First-principles data

* Hf4CN3 (space group Pmmm): r2SCAN-L N(E) within ~0.2 eV of EF 0.291 states/eV per atom
* Ru₇Pd (space group Im3̄m, cubic), keeping the Fe₇Pd lattice: LAK N(E) within ~0.2 eV of EF 1.674 states/eV per atom
* L12 HfPt₃: PBEsol N(E) within ~0.2 eV of EF 0.062 states/eV per atom
* PdCo₈ (space group I4/mmm, tetragonal): PBEsol N(E) within ~0.2 eV of EF 1.033 states/eV per atom, degree of spin polarisation around EF -70.67 %, highest spin magnetic moment among all atomic sites 1.731 μ_B
* ordered CdS₀.₂Se₀.₆Te₀.₂ (space group I4mm, tetragonal): HSE06 N(E) within ~0.2 eV of EF 0.053 states/eV per atom
* Sc₃Ni₂Zn (space group P4/mmm, tetragonal), keeping the Sc₃Pd₂Zn lattice: HISS N(E) within ~0.2 eV of EF 0.432 states/eV per atom
* ordered Ta₀.₅Nb₀.₅P (space group Pmm2, orthorhombic), ε_biax = +0.75% in the (010) plane: r2SCAN+rVV10+SOC N(E) within ~0.2 eV of EF 0.095 states/eV per atom, strain energy Es 1.903 meV atom⁻¹, ⟨σ∥⟩ (tension positive) 2.563 GPa
* Au₄CuGaAs (space group P4/mmm, tetragonal): r2SCAN-L N(E) within ~0.2 eV of EF 0.360 states/eV per atom
* BaAg3Si (space group R3m): r2SCAN+SOC N(E) within ~0.2 eV of EF 0.336 states/eV per atom
* B2 VRu (space group Pm3̄m, cubic), ε_biax = -3% in the (111) plane: r2SCAN N(E) within ~0.2 eV of EF 1.469 states/eV per atom, average Fermi velocity 3.294 10⁵ m/s, strain energy Es 32.37 meV atom⁻¹, ⟨σ∥⟩ (tension positive) -13.56 GPa
* W2IrRu (space group P4/mmm): optB88-vdW N(E) within ~0.2 eV of EF 0.782 states/eV per atom, average Fermi velocity 5.525 10⁵ m/s
* Nb₂WVC₄ (space group P3m1, trigonal): r2SCAN N(E) within ~0.2 eV of EF 0.705 states/eV per atom